DFT results

Within DFT (r2SCAN), CaPdCuSi2 [I-4m2, no. 119] is found to have a Drude plasma frequency of 5.59 eV, a r.m.s. Fermi speed of 7.07 ×10⁵ m/s, a ρλ of 11.8 ×10⁻¹⁶ Ω m², a min. plasma freq. of 5.32 eV, an ω_p,max of 6.09 eV and an electrical resistivity times electron mean free path (ρ·λ) for transport along the best axis of 10.3 ×10⁻¹⁶ Ω m². Within DFT (r2SCAN), Zr2Pd9Ge [P4/mmm] is found to have a Drude plasma frequency of 2.16 eV, a r.m.s. Fermi speed of 3.81 ×10⁵ m/s, a ρλ of 43.4 ×10⁻¹⁶ Ω m², a min. plasma freq. of 1.24 eV, an ω_p,max of 2.49 eV and an electrical resistivity times electron mean free path (ρ·λ) for transport along the best axis of 32.8 ×10⁻¹⁶ Ω m². Ba2Au6Ga [P-3m1] was studied in DFT (r2SCAN), where its Drude plasma frequency equals 4.38 eV, its r.m.s. Fermi speed equals 7.22 ×10⁵ m/s, its ρλ equals 20.0 ×10⁻¹⁶ Ω m², its min. plasma freq. equals 3.91 eV, its ω_p,max equals 4.60 eV and its electrical resistivity times electron mean free path (ρ·λ) for transport along the best axis equals 18.9 ×10⁻¹⁶ Ω m². Hf2V4Si3C3 [C2/c, no. 15] was studied in DFT (r2SCAN), where its Drude plasma frequency equals 2.08 eV, its r.m.s. Fermi speed equals 1.94 ×10⁵ m/s, its ρλ equals 25.2 ×10⁻¹⁶ Ω m², its min. plasma freq. equals 1.59 eV, its ω_p,max equals 2.39 eV and its electrical resistivity times electron mean free path (ρ·λ) for transport along the best axis equals 20.3 ×10⁻¹⁶ Ω m². C14 TbOs2 was studied in DFT (r2SCAN), where its Drude plasma frequency equals 4.04 eV, its r.m.s. Fermi speed equals 3.33 ×10⁵ m/s, its ρλ equals 10.7 ×10⁻¹⁶ Ω m², its min. plasma freq. equals 3.83 eV, its ω_p,max equals 4.43 eV and its electrical resistivity times electron mean free path (ρ·λ) for transport along the best axis equals 8.62 ×10⁻¹⁶ Ω m². Within r2SCAN+rVV10, CuTe2 [Pnnm, no. 58] is found to have a Drude plasma frequency of 4.59 eV, a r.m.s. Fermi speed of 6.31 ×10⁵ m/s, a ρλ of 15.5 ×10⁻¹⁶ Ω m², a min. plasma freq. of 4.17 eV, an ω_p,max of 4.95 eV and an electrical resistivity times electron mean free path (ρ·λ) for transport along the best axis of 13.6 ×10⁻¹⁶ Ω m². Within DFT (r2SCAN), Sr3Ag11 [Immm, no. 71] is found to have a Drude plasma frequency of 4.77 eV, a r.m.s. Fermi speed of 8.00 ×10⁵ m/s, a ρλ of 18.2 ×10⁻¹⁶ Ω m², a min. plasma freq. of 4.54 eV, an ω_p,max of 5.13 eV and an electrical resistivity times electron mean free path (ρ·λ) for transport along the best axis of 15.8 ×10⁻¹⁶ Ω m². Within DFT (r2SCAN), Sc8CoZn2 [C2/m, no. 12] is found to have a Drude plasma frequency of 1.29 eV, a r.m.s. Fermi speed of 1.52 ×10⁵ m/s, a ρλ of 50.7 ×10⁻¹⁶ Ω m², a min. plasma freq. of 0.96 eV, an ω_p,max of 1.51 eV and an electrical resistivity times electron mean free path (ρ·λ) for transport along the best axis of 38.9 ×10⁻¹⁶ Ω m². Sc4Pd2Cu [R-3m, no. 166] was studied in DFT (r2SCAN), where its Drude plasma frequency equals 3.40 eV, its r.m.s. Fermi speed equals 3.49 ×10⁵ m/s, its ρλ equals 15.7 ×10⁻¹⁶ Ω m², its min. plasma freq. equals 3.39 eV, its ω_p,max equals 3.44 eV and its electrical resistivity times electron mean free path (ρ·λ) for transport along the best axis equals 15.0 ×10⁻¹⁶ Ω m². Ni8Ru [I4/mmm, no. 139] was studied in DFT (r2SCAN), where its Drude plasma frequency equals 5.61 eV, its r.m.s. Fermi speed equals 4.19 ×10⁵ m/s, its ρλ equals 8.16 ×10⁻¹⁶ Ω m², its min. plasma freq. equals 5.50 eV, its ω_p,max equals 5.66 eV and its electrical resistivity times electron mean free path (ρ·λ) for transport along the best axis equals 8.12 ×10⁻¹⁶ Ω m². Sr2ScPt4Ge3 [P-4m2, no. 115] was studied in DFT (r2SCAN), where its Drude plasma frequency equals 3.59 eV, its r.m.s. Fermi speed equals 4.99 ×10⁵ m/s, its ρλ equals 19.5 ×10⁻¹⁶ Ω m², its min. plasma freq. equals 2.66 eV, its ω_p,max equals 3.98 eV and its electrical resistivity times electron mean free path (ρ·λ) for transport along the best axis equals 15.8 ×10⁻¹⁶ Ω m². Within DFT (r2SCAN), Nb5Pt3O [P63/mcm] is found to have a Drude plasma frequency of 2.84 eV, a r.m.s. Fermi speed of 2.57 ×10⁵ m/s, a ρλ of 19.1 ×10⁻¹⁶ Ω m², a min. plasma freq. of 1.97 eV, an ω_p,max of 4.05 eV and an electrical resistivity times electron mean free path (ρ·λ) for transport along the best axis of 11.6 ×10⁻¹⁶ Ω m². Within r2SCAN+rVV10, CaSn2P2 [R-3m, no. 166] is found to have a Drude plasma frequency of 1.11 eV, a r.m.s. Fermi speed of 3.67 ×10⁵ m/s, a ρλ of 153 ×10⁻¹⁶ Ω m², a min. plasma freq. of 0.89 eV, an ω_p,max of 1.21 eV and an electrical resistivity times electron mean free path (ρ·λ) for transport along the best axis of 133 ×10⁻¹⁶ Ω m². Within r2SCAN+rVV10, Sr2YSe3 [P-3m1, no. 164] is found to have a Drude plasma frequency of 3.09 eV, a r.m.s. Fermi speed of 6.29 ×10⁵ m/s, a ρλ of 32.9 ×10⁻¹⁶ Ω m², a min. plasma freq. of 1.50 eV, an ω_p,max of 3.63 eV and an electrical resistivity times electron mean free path (ρ·λ) for transport along the best axis of 23.9 ×10⁻¹⁶ Ω m². Ni6ZnP [R-3m, no. 166] was studied in DFT (r2SCAN), where its Drude plasma frequency equals 3.98 eV, its r.m.s. Fermi speed equals 2.88 ×10⁵ m/s, its ρλ equals 9.94 ×10⁻¹⁶ Ω m², its min. plasma freq. equals 3.88 eV, its ω_p,max equals 4.17 eV and its electrical resistivity times electron mean free path (ρ·λ) for transport along the best axis equals 9.69 ×10⁻¹⁶ Ω m². Pd4Cu3Ga [I4/mmm, no. 139] was studied in DFT (r2SCAN), where its Drude plasma frequency equals 5.23 eV, its r.m.s. Fermi speed equals 7.47 ×10⁵ m/s, its ρλ equals 14.9 ×10⁻¹⁶ Ω m², its min. plasma freq. equals 5.22 eV, its ω_p,max equals 5.24 eV and its electrical resistivity times electron mean free path (ρ·λ) for transport along the best axis equals 14.3 ×10⁻¹⁶ Ω m². SrTaO3 [Imma, no. 74] was studied in DFT (r2SCAN), where its Drude plasma frequency equals 5.01 eV, its r.m.s. Fermi speed equals 7.47 ×10⁵ m/s, its ρλ equals 14.6 ×10⁻¹⁶ Ω m², its min. plasma freq. equals 4.99 eV, its ω_p,max equals 5.04 eV and its electrical resistivity times electron mean free path (ρ·λ) for transport along the best axis equals 14.5 ×10⁻¹⁶ Ω m². Within DFT (r2SCAN), Ti2TaZnC [P4/mmm, no. 123] is found to have a Drude plasma frequency of 3.17 eV, a r.m.s. Fermi speed of 2.88 ×10⁵ m/s, a ρλ of 14.8 ×10⁻¹⁶ Ω m², a min. plasma freq. of 3.02 eV, an ω_p,max of 3.46 eV and an electrical resistivity times electron mean free path (ρ·λ) for transport along the best axis of 13.2 ×10⁻¹⁶ Ω m². Within DFT (r2SCAN), Nb5Mn4P4 [I4/m, no. 87] is found to have a Drude plasma frequency of 2.03 eV, a r.m.s. Fermi speed of 1.99 ×10⁵ m/s, a ρλ of 25.6 ×10⁻¹⁶ Ω m², a min. plasma freq. of 1.90 eV, an ω_p,max of 2.27 eV and an electrical resistivity times electron mean free path (ρ·λ) for transport along the best axis of 21.8 ×10⁻¹⁶ Ω m². Within DFT (r2SCAN), Mg5In4 [I4/mmm] is found to have a Drude plasma frequency of 7.44 eV, a r.m.s. Fermi speed of 11.1 ×10⁵ m/s, a ρλ of 10.5 ×10⁻¹⁶ Ω m², a min. plasma freq. of 7.42 eV, an ω_p,max of 7.45 eV and an electrical resistivity times electron mean free path (ρ·λ) for transport along the best axis of 10.1 ×10⁻¹⁶ Ω m². Within DFT (r2SCAN), Pd3Au7 [C2/m, no. 12] is found to have a Drude plasma frequency of 6.29 eV, a r.m.s. Fermi speed of 9.56 ×10⁵ m/s, a ρλ of 12.3 ×10⁻¹⁶ Ω m², a min. plasma freq. of 6.00 eV, an ω_p,max of 6.79 eV and an electrical resistivity times electron mean free path (ρ·λ) for transport along the best axis of 10.5 ×10⁻¹⁶ Ω m². Within DFT (r2SCAN), Ti6Nb2Pd [P-1, no. 2] is found to have a Drude plasma frequency of 1.87 eV, a r.m.s. Fermi speed of 1.35 ×10⁵ m/s, a ρλ of 20.9 ×10⁻¹⁶ Ω m², a min. plasma freq. of 1.54 eV, an ω_p,max of 2.17 eV and an electrical resistivity times electron mean free path (ρ·λ) for transport along the best axis of 16.7 ×10⁻¹⁶ Ω m². Y5Rh2Bi [I4/mcm] was studied in DFT (r2SCAN), where its Drude plasma frequency equals 2.24 eV, its r.m.s. Fermi speed equals 2.60 ×10⁵ m/s, its ρλ equals 28.2 ×10⁻¹⁶ Ω m², its min. plasma freq. equals 2.19 eV, its ω_p,max equals 2.26 eV and its electrical resistivity times electron mean free path (ρ·λ) for transport along the best axis equals 28.0 ×10⁻¹⁶ Ω m². Sc2MgInC [P4/mmm, no. 123] was studied in DFT (r2SCAN), where its Drude plasma frequency equals 4.01 eV, its r.m.s. Fermi speed equals 4.75 ×10⁵ m/s, its ρλ equals 15.5 ×10⁻¹⁶ Ω m², its min. plasma freq. equals 3.79 eV, its ω_p,max equals 4.11 eV and its electrical resistivity times electron mean free path (ρ·λ) for transport along the best axis equals 14.9 ×10⁻¹⁶ Ω m². SrAgGa3 [I4mm] was studied in DFT (r2SCAN), where its Drude plasma frequency equals 6.01 eV, its r.m.s. Fermi speed equals 9.35 ×10⁵ m/s, its ρλ equals 13.0 ×10⁻¹⁶ Ω m², its min. plasma freq. equals 5.36 eV, its ω_p,max equals 6.30 eV and its electrical resistivity times electron mean free path (ρ·λ) for transport along the best axis equals 11.6 ×10⁻¹⁶ Ω m². LaRh4Ir2 [I4/mmm] was studied in DFT (r2SCAN), where its Drude plasma frequency equals 4.75 eV, its r.m.s. Fermi speed equals 3.32 ×10⁵ m/s, its ρλ equals 8.27 ×10⁻¹⁶ Ω m², its min. plasma freq. equals 4.23 eV, its ω_p,max equals 5.66 eV and its electrical resistivity times electron mean free path (ρ·λ) for transport along the best axis equals 6.14 ×10⁻¹⁶ Ω m². Ti2Ga3 [Fdd2] was studied in DFT (r2SCAN), where its Drude plasma frequency equals 3.18 eV, its r.m.s. Fermi speed equals 3.50 ×10⁵ m/s, its ρλ equals 18.1 ×10⁻¹⁶ Ω m², its min. plasma freq. equals 2.59 eV, its ω_p,max equals 3.82 eV and its electrical resistivity times electron mean free path (ρ·λ) for transport along the best axis equals 13.1 ×10⁻¹⁶ Ω m². Zr3Ni2Zn9 [Immm, no. 71] was studied in DFT (r2SCAN), where its Drude plasma frequency equals 3.22 eV, its r.m.s. Fermi speed equals 3.39 ×10⁵ m/s, its ρλ equals 17.5 ×10⁻¹⁶ Ω m², its min. plasma freq. equals 2.18 eV, its ω_p,max equals 3.67 eV and its electrical resistivity times electron mean free path (ρ·λ) for transport along the best axis equals 13.6 ×10⁻¹⁶ Ω m². Cr3Nb6O11 [P-3m1, no. 164] was studied in r2SCAN+U, where its Drude plasma frequency equals 1.10 eV, its r.m.s. Fermi speed equals 1.51 ×10⁵ m/s, its ρλ equals 71.0 ×10⁻¹⁶ Ω m², its min. plasma freq. equals 0.74 eV, its ω_p,max equals 1.24 eV and its electrical resistivity times electron mean free path (ρ·λ) for transport along the best axis equals 58.9 ×10⁻¹⁶ Ω m². Within DFT (r2SCAN), ScAgAuAl [F-43m] is found to have a Drude plasma frequency of 5.07 eV, a r.m.s. Fermi speed of 6.96 ×10⁵ m/s and a ρλ of 13.7 ×10⁻¹⁶ Ω m². Pd2SnSi [P21/m] was studied in DFT (r2SCAN), where its Drude plasma frequency equals 5.43 eV, its r.m.s. Fermi speed equals 8.25 ×10⁵ m/s, its ρλ equals 14.3 ×10⁻¹⁶ Ω m², its min. plasma freq. equals 5.01 eV, its ω_p,max equals 5.97 eV and its electrical resistivity times electron mean free path (ρ·λ) for transport along the best axis equals 12.1 ×10⁻¹⁶ Ω m². V6PtAl5 [Immm, no. 71] was studied in DFT (r2SCAN), where its Drude plasma frequency equals 2.76 eV, its r.m.s. Fermi speed equals 3.48 ×10⁵ m/s, its ρλ equals 23.5 ×10⁻¹⁶ Ω m², its min. plasma freq. equals 2.11 eV, its ω_p,max equals 3.53 eV and its electrical resistivity times electron mean free path (ρ·λ) for transport along the best axis equals 14.3 ×10⁻¹⁶ Ω m².